DFT results

| Crystal | System | Theory | Remark | Result |
|---|---|---|---|---|
| atomic Br adsorbed on TiN(111), with a full layer of NH in the places of the next N | adsorbate surface density 1.08 × 10¹⁸ m⁻² | r2SCAN+rVV10 | an idealized termination | shortest hydrogen bond (N-H···Br, from the surface's H to the acceptor) 2.32 Å |
| RuCpEt(CO)2 adsorbed on α-cristobalite SiO2(101) with 2.4 OSiMe3 and 2.4 OH per nm² | undissociated, 0.61 molecules/nm² | r2SCAN+rVV10 | one of several forms of this termination | shortest hydrogen bond (O-H···O, from the surface's H to the acceptor) 2.01 Å; largest change in C-C bond length on adsorption 0.022 Å; largest change in Ru-C bond length on adsorption 0.014 Å |
| HF precursor or reactant on a fluorinated α-Al2O3(0001) surface with 15.3 bridging fluorine atoms per nm² | undissociated, 0.73 molecules/nm² | r2SCAN+rVV10 | - | shortest hydrogen bond (F-H···F, from the adsorbate's H to the acceptor) 1.92 Å; largest change in F-H bond length on adsorption 0.003 Å |
| β-phase Si3N4(0001) with 6.0 NH2 and 6.0 NH per square nanometre and N2H4 adsorbed on it | undissociated, 0.67 molecules/nm² | r2SCAN+rVV10 | - | shortest hydrogen bond (N-H···N, from the adsorbate's H to the acceptor) 2.26 Å; largest change in N-N bond length on adsorption 0.007 Å; largest change in N-H bond length on adsorption 0.005 Å |
| SiMe3(OEt) adsorbed on 4H-SiC(0001), with one OH on each top Si atom | undissociated, 1.02 molecules/nm² | r2SCAN+rVV10 | an idealized termination | shortest hydrogen bond (O-H···O, from the surface's H to the acceptor) 1.88 Å; largest change in C-O bond length on adsorption 0.018 Å; largest change in Si-O bond length on adsorption 0.011 Å |
| SiH2(NEt2)2 adsorbed on Si(100)-(2×1), with one OH and one H on each dimer, and every OH on the same side of the row | coverage 0.42 per nm², intact | r2SCAN+rVV10 | - | shortest hydrogen bond (O-H···N, from the surface's H to the acceptor) 1.73 Å; largest change in Si-N bond length on adsorption 0.039 Å; largest change in C-N bond length on adsorption 0.020 Å |